First-principles data

crystal & system & theory & remark & intrinsic coercive field from the path's steepest slope (forward) [MV/cm] & intrinsic coercive field from the path's steepest slope (backward) [MV/cm] \\
\hline
polar o-Hf0.5Zr0.5O2 with 12.5% of the cations replaced by Sn & zero pressure, single Hf14Zr14Sn4O64 SQS realization, uniform (no nucleation or domain walls) switching through the tetragonal phase & r²SCAN+rVV10 & this method missed its lab check; the tetragonal structure is no minimum here, so the path may pass by others; real films switch at far lower fields & 12.4 & 11.9 \\
Pca2₁ Hf0.5Zr0.5O2 with 6.25% V on cation sites and 3.12% N on anion sites & zero pressure, single Hf15Zr15V2O62N2 SQS realization, uniform (no nucleation or domain walls) switching through the tetragonal phase & DFT-LDA & the same calculation in r2SCAN+rVV10 missed its lab check; real films switch at far lower fields & 11.6 & 16.7 \\
HfO2 (polar orthorhombic, No. 29) doped with Gd and Nb on 3.12% and 3.12% of the cation sites respectively & at zero stress, one Hf30GdNbO64 SQS realization, spatially uniform switching, roles of polar and spacer layers exchanged & r²SCAN+rVV10 & this method missed its lab check; another path to the same state is lower; real films switch at far lower fields & 15.5 & 16.0 \\
lanthanum- and gadolinium-doped Pca2_1 HfO2 with the two dopants on 6.25% and 6.25% of the cation sites respectively and 3.12% of the O sites vacant for charge compensation & at zero stress, one Hf28La2Gd2O62 SQS realization, spatially uniform switching, roles of polar and spacer layers exchanged & DFT-LDA & the same calculation in r2SCAN+rVV10 missed its lab check; includes an atom's hop to another site; real films switch at far lower fields & 11.8 & 6.2 \\
polar o-ZrO2 with 6.25% of the cations replaced by Ce & ε = -3% (biaxial), (111) film, Zr30Ce2O64 SQS supercell, uniform P reversal, spacer and polar layers trading places & r²SCAN+rVV10 & this method missed its lab check; the path passes a structure below both polar states; real films switch at far lower fields & 8.3 & 8.3 \\
HfO2, polar orthorhombic Pca21 structure, O sublattice 3.12% vacant with no charge compensation & Hf32O62 simulation cell under stress-free conditions, homogeneous 180° switching with the roles of the ferroelectric and spacer layers reversed & r2SCAN meta-GGA & the same calculation in r2SCAN+rVV10 missed its lab check; another path to the same state is lower; real films switch at far lower fields & 15.5 & 13.7 \\
polar o-HfO2 with 6.25% of the cations replaced by Ce & film orientation (111), biaxial strain 0%, one Hf30Ce2O64 SQS, switching path: uniform, via tetragonal & r²SCAN+rVV10 & this method missed its lab check; real films switch at far lower fields & 16.7 & 16.7 \\
Al-doped polar orthorhombic (Pca2_1) HfO2 with Al on 6.25% of cation sites, compensating vacancies on 1.56% and uncompensated vacancies on 1.56% of the O sites & stress-free, single Hf30Al2O62 special quasirandom structure, collective polarization reversal through the Pbcm intermediate with oxygen crossing the cation planes & DFT-LDA & the same calculation in r2SCAN+rVV10 missed its lab check; real films switch at far lower fields & 19.6 & 17.3 \\
wurtzite-structure AlN with 16.7% of its cation sites occupied by B & (0001) film, -3% biaxial strain, Al40B8N48 SQS cell, homogeneous polarization switching via the h-BN-like structure & r²SCAN+rVV10 & this method missed its lab check; real films switch at far lower fields & 48.6 & 48.3 \\
polar orthorhombic (Pca21) Hf0.5Zr0.5O2 with Gd on 6.25% of the cation sites and compensating vacancies on 1.56% of the O sites & stress-free, one quasi-random Hf15Zr15Gd2O63 cell, uniform polarization reversal through the tetragonal structure & DFT-LDA & the same calculation in r2SCAN+rVV10 missed its lab check; the tetragonal structure is distorted; real films switch at far lower fields & 9.6 & 7.2 \\
polar orthorhombic (Pca21) HfO2 with Ba on 3.12% of the cation sites and compensating vacancies on 1.56% of the O sites & ε = +3% (biaxial), (111) film, Hf31BaO63 SQS supercell, uniform P reversal, spacer and polar layers trading places & DFT-LDA & the same calculation in r2SCAN+rVV10 missed its lab check; real films switch at far lower fields & 14.9 & 14.2 \\
wurtzite-structure AlN with 16.7% of its cation sites occupied by La & (0001) film, -1% biaxial strain, Al40La8N48 SQS cell, homogeneous polarization switching via the h-BN-like structure & r2SCAN meta-GGA & the same calculation in r2SCAN+rVV10 missed its lab check; real films switch at far lower fields & 46.4 & 46.0 \\
wurtzite-structure Ga0.75Sc0.25N with 12.5% of its cation sites occupied by B & cell relaxed to zero stress, single Ga30Sc12B6N48 SQS, all units switched together via the layered hexagonal phase & DFT (PBEsol) & the same calculation in r2SCAN+rVV10 missed its lab check; real films switch at far lower fields & 24.0 & 24.4 \\
Pca2₁ HfO2 with 12.5% Sc on cation sites and 6.25% F on anion sites & stress-free, single Hf28Sc4O60F4 special quasirandom structure, collective polarization reversal through the Pbcm intermediate with oxygen crossing the cation planes & DFT (PBEsol) & the same calculation in r2SCAN+rVV10 missed its lab check; real films switch at far lower fields & 16.3 & 16.5 \\
wurtzite-structure GaN with 8.33% of its cation sites occupied by Dy & cell relaxed to zero stress, single Ga44Dy4N48 SQS, all units switched together via the layered hexagonal phase & DFT (PBEsol) & the same calculation in r2SCAN+rVV10 missed its lab check; real films switch at far lower fields & 34.7 & 34.8 \\
wurtzite AlN with Ca on 8.33% of the cation sites and Si on 8.33% of the cation sites & (0001) film at +3% biaxial strain, one quasi-random Al40Ca4Si4N48 cell, uniform polarization reversal through the layered hexagonal structure & r2SCAN meta-GGA & the same calculation in r2SCAN+rVV10 missed its lab check; real films switch at far lower fields & 28.3 & 28.5 \\
Pca2₁ Hf0.5Zr0.5O2 with 3.12% Al on cation sites and 1.56% F on anion sites & at zero stress, one Zr16Hf15AlO63F SQS realization, spatially uniform switching, roles of polar and spacer layers exchanged & DFT-LDA & the same calculation in r2SCAN+rVV10 missed its lab check; another path to the same state is lower; real films switch at far lower fields & 20.4 & 17.6 \\
50% Zr-substituted polar orthorhombic HfO2 (Pca21) with layer-by-layer dopant filling of adjacent cation planes normal to b & unstressed, Hf16Zr16O64 simulation cell, uniform polarization switching through a tetragonal intermediate structure & r2SCAN meta-GGA & the same calculation in r2SCAN+rVV10 missed its lab check; real films switch at far lower fields & 14.4 & 14.4 \\
wurtzite-structure Al0.67Sc0.33N with 8.33% of its cation sites occupied by B & (0001) film, -2% biaxial strain, Al28Sc16B4N48 SQS cell, homogeneous polarization switching via the h-BN-like structure & DFT-LDA & the same calculation in r2SCAN+rVV10 missed its lab check; real films switch at far lower fields & 23.4 & 38.8 \\
yttrium- and cerium-doped Pca2_1 Hf0.5Zr0.5O2 with the two dopants on 6.25% and 3.12% of the cation sites respectively and 1.56% of the O sites vacant for charge compensation & at zero stress, one Zr15Hf14Y2CeO63 SQS realization, spatially uniform switching, roles of polar and spacer layers exchanged & r2SCAN meta-GGA & the same calculation in r2SCAN+rVV10 missed its lab check; real films switch at far lower fields & 10.1 & 7.1 \\
HfO2 (Pca2₁) & coherent (nucleation-free) switching via the tetragonal phase, (101) film, 0% biaxial strain & r²SCAN+rVV10 & this method missed its lab check; real films switch at far lower fields & 20.1 & 20.1 \\
Pca2_1 HfO2:Sn with 3.12% Sn on the cation sublattice and 3.12% uncompensated O vacancies on the O sublattice & at zero stress, one Hf31SnO62 SQS realization, spatially uniform switching, roles of polar and spacer layers exchanged & DFT (PBEsol) & the same calculation in r2SCAN+rVV10 missed its lab check; another path to the same state is lower; real films switch at far lower fields & 15.2 & 13.5 \\
Pca2_1 ZrO2:Ge with 3.12% Ge on the cation sublattice and 1.56% uncompensated O vacancies on the O sublattice & stress-free, single Zr31GeO63 special quasirandom structure, collective polarization reversal through the Pbcm intermediate with oxygen crossing the cation planes & DFT-LDA & the same calculation in r2SCAN+rVV10 missed its lab check; real films switch at far lower fields & 13.4 & 13.4 \\
wurtzite AlN alloyed with Ca and Si at 12.5% and 12.5% of the cation sites, respectively & cell relaxed to zero stress, single Al36Ca6Si6N48 SQS, all units switched together via the layered hexagonal phase & r²SCAN+rVV10 & this method missed its lab check; real films switch at far lower fields & 35.0 & 34.2 \\